{"formula": "YZrIn", "sg": "P63/mmc", "xc": "r2SCAN", "V/N [A^3/atom]": 25.2}